First-principles data

With MS-PBEl, we obtain for intermetallic PtAg2Cu in Cmmm, no. 65 a N(E) within ~0.2 eV of EF of 0.338 states/eV per atom and a mean carrier speed at the Fermi energy of 7.857 10⁵ m/s.
With HISS, we obtain for niobium arsenide in P4/nmm, no. 129 (on the lattice of HfAs) a N(E) within ~0.2 eV of EF of 0.566 states/eV per atom and a mean carrier speed at the Fermi energy of 5.425 10⁵ m/s.
Calculations on intermetallic NiCu2 in I4/mmm, no. 139 with HSE06 hybrid DFT yield a N(E) within ~0.2 eV of EF of 0.361 states/eV per atom and a mean carrier speed at the Fermi energy of 8.320 10⁵ m/s.
With DFT (PBEsol), we obtain for Sn2Pb3Si3 in Cmm2 (-0.5% biaxial strain in the (001) plane) a N(E) within ~0.2 eV of EF of 0.195 states/eV per atom, an energy difference ΔE with respect to the unstrained lattice of 0.288 meV/atom and an average in-plane stress (tensile positive) of -0.281 GPa.
Calculations on intermetallic Au2Cu3 in I4/mmm, no. 139 (at 12 GPa) with OFR2 yield a N(E) within ~0.2 eV of EF of 0.278 states/eV per atom.
Calculations on Ba4ZnAl in P4/mmm with DFT-LDA (remark: doubtful) yield a N(E) within ~0.2 eV of EF of 0.869 states/eV per atom.
With LDA (VWN), we obtain for LiPtH in P4/mmm a N(E) within ~0.2 eV of EF of 0.145 states/eV per atom.
With rMS-RPBEl, we obtain for Cu3AsSe4 in P-43m, no. 215 (at 1.5 GPa) a N(E) within ~0.2 eV of EF of 0.372 states/eV per atom.
Calculations on intermetallic VIr in P2_1/m, no. 11 (on the lattice of NbIr) with r2SCAN meta-GGA yield a N(E) within ~0.2 eV of EF of 0.900 states/eV per atom, a mean carrier speed at the Fermi energy of 3.117 10⁵ m/s, a direction-averaged Drude plasma frequency of 4.065 eV and a mean ρ0 × λ over crystal directions of 10.92 10⁻¹⁶ Ω m².
With r2SCAN meta-GGA, we obtain for In2Ga3P2Sb3 in R3m, no. 160 (on the lattice of In2Ga3P2As3) a N(E) within ~0.2 eV of EF of 0.052 states/eV per atom.
With rVV10, we obtain for the platinum palladium selenide PtPdSe4 in C2/m, no. 12 (+1.5% biaxial strain in the (100) plane) a N(E) within ~0.2 eV of EF of 0.375 states/eV per atom, an energy difference ΔE with respect to the unstrained lattice of 4.168 meV/atom and an average in-plane stress (tensile positive) of 2.093 GPa.
Calculations on HfV2C2 in R-3m with OFR2 yield a N(E) within ~0.2 eV of EF of 0.405 states/eV per atom.
Calculations on MnIrCu2 in I4/mmm with DFT (PBEsol) yield a N(E) within ~0.2 eV of EF of 0.771 states/eV per atom, a mean carrier speed at the Fermi energy of 3.093 10⁵ m/s, a spin polarization ratio near the Fermi energy of 34.62 %, a modulus of rigidity (Hill average) of 68.96 GPa, a polycrystalline Young's modulus (Hill) of 185.4 GPa and an elastic constant C11 of 241.4 GPa.
Calculations on intermetallic NbIr in P2/m, no. 10 with HISS yield a N(E) within ~0.2 eV of EF of 0.624 states/eV per atom.
Calculations on Ti2AgPtGa2 in P-6m2 with r2SCAN meta-GGA yield a N(E) within ~0.2 eV of EF of 0.739 states/eV per atom, a direction-averaged Drude plasma frequency of 4.686 eV, a basal-plane Drude plasma energy ħω_p of 3.225 eV, a ħω_p,c of 6.714 eV, a mean ρ0 × λ over crystal directions of 9.727 10⁻¹⁶ Ω m² and an in-plane ρ0 × λ (⊥ c) of 20.71 10⁻¹⁶ Ω m².
With HSE06 hybrid DFT, we obtain for intermetallic PtNi5 in P-6m2, no. 187 (remark: doubtful: the cell isn't fully relaxed) a N(E) within ~0.2 eV of EF of 0.279 states/eV per atom, a spin polarization ratio near the Fermi energy of -8.55 % and a highest spin moment of any atom of 1.325 Bohr magnetons.
Calculations on intermetallic Mo2VRh in P4/mmm, no. 123 (on the lattice of Ta2VRh) with DFT (PBEsol) yield a N(E) within ~0.2 eV of EF of 1.147 states/eV per atom, a mean carrier speed at the Fermi energy of 2.852 10⁵ m/s, a direction-averaged Drude plasma frequency of 4.841 eV, a basal-plane Drude plasma energy ħω_p of 4.910 eV, a ħω_p,c of 4.702 eV and a mean ρ0 × λ over crystal directions of 8.273 10⁻¹⁶ Ω m².
With r2SCAN+SOC, we obtain for intermetallic Au2AgIn2Sn in P-4m2, no. 115 (-0.75% biaxial strain in the (001) plane) a N(E) within ~0.2 eV of EF of 0.346 states/eV per atom and an average in-plane stress (tensile positive) of -0.320 GPa.
Calculations on ZrWSe2Te2 in P2/m with revTPSS yield a N(E) within ~0.2 eV of EF of 0.566 states/eV per atom.
Calculations on hexagonal Sb2Te (+3% biaxial strain in the (0001) plane) with rev-vdW-DF2 yield a N(E) within ~0.2 eV of EF of 0.072 states/eV per atom, an energy difference ΔE with respect to the unstrained lattice of 12.15 meV/atom and an average in-plane stress (tensile positive) of 2.022 GPa.
With AM05, we obtain for gamma titanium aluminide a N(E) within ~0.2 eV of EF of 0.918 states/eV per atom and a mean carrier speed at the Fermi energy of 3.641 10⁵ m/s.
Calculations on the copper palladium arsenide CuPdAs in P4/nmm, no. 129 (on the lattice of RhPdAs) with r2SCAN+SOC yield a N(E) within ~0.2 eV of EF of 0.483 states/eV per atom.
Calculations on WVS2Se2 in P-6m2, no. 187 with rVV10 yield a N(E) within ~0.2 eV of EF of 0.155 states/eV per atom, a spin polarization ratio near the Fermi energy of -37.46 %, a modulus of rigidity (Hill average) of 29.37 GPa, a polycrystalline Young's modulus (Hill) of 73.90 GPa, an elastic constant C11 of 171.5 GPa and an elastic constant C12 of 49.52 GPa.
With r2SCAN meta-GGA, we obtain for Au2Ge2BiSb in Pm, no. 6 a N(E) within ~0.2 eV of EF of 0.429 states/eV per atom.
With r2SCAN meta-GGA, we obtain for L12 Pt3Ni in Pm-3m (remark: doubtful) a N(E) within ~0.2 eV of EF of 1.327 states/eV per atom, a mean carrier speed at the Fermi energy of 3.227 10⁵ m/s and a spin polarization ratio near the Fermi energy of -47.57 %.
With DFT-LDA, we obtain for LaMn2GeSi in I4mm, no. 107 a N(E) within ~0.2 eV of EF of 0.644 states/eV per atom, a spin polarization ratio near the Fermi energy of -3.35 % and a highest spin moment of any atom of 1.673 Bohr magnetons.
Calculations on CrB-type YGe in Cmcm, no. 63 (+2.4% shear strain between [010] and [100]) with r2SCAN meta-GGA yield a N(E) within ~0.2 eV of EF of 0.458 states/eV per atom, a mean carrier speed at the Fermi energy of 4.955 10⁵ m/s, an energy difference ΔE with respect to the unstrained lattice of 2.251 meV/atom and a shear stress σs of 1.315 GPa.
Calculations on the strontium zirconium aluminum oxide Sr2ZrAlO6 in Fm-3m, no. 225 (on the lattice of Sr2TiAlO6) with HISS yield a N(E) within ~0.2 eV of EF of 0.348 states/eV per atom.
With HSE06+D3(BJ), we obtain for the hafnium zirconium titanium telluride HfZrTiTe6 in P3m1, no. 156 a N(E) within ~0.2 eV of EF of 0.254 states/eV per atom.
With MS0, we obtain for CaLa2InS in P4/mmm a N(E) within ~0.2 eV of EF of 0.491 states/eV per atom.
With WC, we obtain for Hf2Ta3Pt in R-3m a N(E) within ~0.2 eV of EF of 0.726 states/eV per atom.
Calculations on the niobium phosphide NbP4 in C2/c, no. 15 (on the lattice of MoP4) with HSE06 hybrid DFT yield a N(E) within ~0.2 eV of EF of 0.302 states/eV per atom.